According to r²SCAN, Ba3Ga4Si2 (C2/m) has a C44 of 42.0 GPa, a C55 of 40.7 GPa, a C66 of 39.4 GPa, a C15 of -4.0 GPa, a C25 of -2.0 GPa and a C35 of -7.8 GPa. According to r²SCAN, Hf₄C₃O (Cmmm) has a C44 of 173 GPa, a C55 of 187 GPa and a C66 of 168 GPa. According to r²SCAN+rVV10, cesium hexachlorocerate(IV) (P3̄m1) has a C11 of 32.5 GPa, a C12 of 12.3 GPa, a C13 of 10.6 GPa, a C33 of 29.0 GPa, a C44 of 8.4 GPa and a C14 of 0.0 GPa. According to r²SCAN+rVV10, C₁₁H₂₁NO₄ (P2₁) has a C44 of 13.0 GPa, a C55 of 5.9 GPa, a C66 of 8.7 GPa, a C15 of -1.4 GPa, a C25 of -1.1 GPa and a C35 of 0.3 GPa. At the r²SCAN level, Sc₆AsS₅ (C2/m) shows a C11 of 175 GPa, a C12 of 56.6 GPa, a C13 of 76.1 GPa, a C22 of 176 GPa, a C23 of 75.2 GPa and a C33 of 157 GPa. According to r²SCAN, Ba₂CuO₂Cl (R3̄m) has a C11 of 73.7 GPa, a C12 of 40.1 GPa, a C13 of 32.8 GPa, a C33 of 65.9 GPa, a C44 of 14.4 GPa and a C14 of 4.9 GPa. At the r²SCAN+rVV10 level, C₆H₂Cl₃OTl (C2/c) shows a C46 of 1.1 GPa. At the r²SCAN level, double perovskite NaPr₂IrO₆ shows a C44 of 68.4 GPa, a C55 of 46.6 GPa, a C66 of 69.3 GPa, a C15 of 5.4 GPa, a C25 of -7.7 GPa and a C35 of 8.1 GPa. According to r²SCAN, CuZnP₂O₇ (P1̄) has a C24 of -17.4 GPa, a C25 of 30.4 GPa, a C26 of 2.3 GPa, a C34 of -10.8 GPa, a C35 of 26.7 GPa and a C36 of -5.9 GPa. At the r²SCAN level, Mg3Rh2Ag (Cmmm) shows a C11 of 190 GPa, a C12 of 56.4 GPa, a C13 of 76.1 GPa, a C22 of 190 GPa, a C23 of 79.9 GPa and a C33 of 166 GPa. According to r²SCAN, WMo₅ (Cmmm) has a C44 of 169 GPa, a C55 of 113 GPa and a C66 of 113 GPa. At the r²SCAN level, MnP-type ruthenium arsenide shows a C44 of 98.9 GPa, a C55 of 78.2 GPa and a C66 of 96.8 GPa. At the r²SCAN+U level, BaNd₂NiO₅ (Immm) shows a C11 of 257 GPa, a C12 of 59.0 GPa, a C13 of 100 GPa, a C22 of 240 GPa, a C23 of 68.5 GPa and a C33 of 235 GPa. At the r²SCAN+rVV10 level, BiHgN (C2/m) shows a C46 of -2.4 GPa. At the r²SCAN+rVV10 level, CeAuBi2 (P4/nmm) shows a C11 of 98.9 GPa, a C12 of 43.0 GPa, a C13 of 54.5 GPa, a C33 of 81.2 GPa, a C44 of 31.0 GPa and a C66 of 37.0 GPa. According to r²SCAN, thallium tetrafluoroaluminate (C2/c) has a C11 of 83.8 GPa, a C12 of 28.8 GPa, a C13 of 33.5 GPa, a C22 of 98.4 GPa, a C23 of 30.8 GPa and a C33 of 92.7 GPa. According to r²SCAN, Sc₄NiPt₃ (Pmmm) has a C44 of 34.4 GPa, a C55 of 55.2 GPa and a C66 of 56.4 GPa. At the r²SCAN level, Re4Si7 (Cm) shows a C46 of 8.4 GPa. According to r²SCAN+U, sarcopside-type cobalt phosphate (P2₁/c) has a C46 of -13.4 GPa. According to r²SCAN, La₂Rh₂In (Immm) has a C11 of 130 GPa, a C12 of 71.3 GPa, a C13 of 81.8 GPa, a C22 of 147 GPa, a C23 of 54.1 GPa and a C33 of 122 GPa. According to r²SCAN+U, AgNi₂GaF₈ (Cmmm) has a C11 of 215 GPa, a C12 of 32.6 GPa, a C13 of 84.8 GPa, a C22 of 184 GPa, a C23 of 60.8 GPa and a C33 of 181 GPa. According to r²SCAN, HoCd₃ (Cmcm) has a C44 of 29.9 GPa, a C55 of 45.3 GPa and a C66 of 26.2 GPa. According to r²SCAN, Y₆ScIn₅ (Immm) has a C44 of 47.9 GPa, a C55 of 14.5 GPa and a C66 of 51.1 GPa. At the r²SCAN+U level, LaVF₅ (C2/c) shows a C11 of 184 GPa, a C12 of 27.8 GPa, a C13 of 63.6 GPa, a C22 of 131 GPa, a C23 of 61.7 GPa and a C33 of 116 GPa. According to r²SCAN, ScHfNi (Pnma) has a C11 of 139 GPa, a C12 of 74.6 GPa, a C13 of 92.4 GPa, a C22 of 175 GPa, a C23 of 80.5 GPa and a C33 of 174 GPa. At the r²SCAN level, ScVC2 (P63/mmc) shows a C11 of 408 GPa, a C12 of 141 GPa, a C13 of 103 GPa, a C33 of 418 GPa and a C44 of 165 GPa. According to r²SCAN, rubidium dodecahydro-closo-dodecaborate (Fm3̄) has a C11 of 19.4 GPa, a C12 of 8.4 GPa and a C44 of 6.5 GPa. At the r²SCAN+U level, ZnMnSiO₄ (Cmcm) shows a C44 of 52.5 GPa, a C55 of 35.5 GPa and a C66 of 45.0 GPa. According to r²SCAN, Sr₃Te₄O₁₁ (P1̄) has a C11 of 74.2 GPa, a C12 of 26.8 GPa, a C13 of 26.3 GPa, a C22 of 62.6 GPa, a C23 of 17.5 GPa and a C33 of 101 GPa. At the r²SCAN level, Li3Zr4F19 (P-1) shows a C24 of 11.8 GPa, a C25 of -6.8 GPa, a C26 of -2.2 GPa, a C34 of 8.6 GPa, a C35 of 6.6 GPa and a C36 of -0.5 GPa. According to r²SCAN, K₃Zn₂F₇ (I4/mmm) has a C11 of 113 GPa, a C12 of 36.7 GPa, a C13 of 40.3 GPa, a C33 of 107 GPa, a C44 of 21.7 GPa and a C66 of 29.9 GPa. According to r²SCAN, TiNb₂AlB₈ (P6/mmm) has a C11 of 628 GPa, a C12 of 83.0 GPa, a C13 of 110 GPa, a C33 of 426 GPa and a C44 of 138 GPa.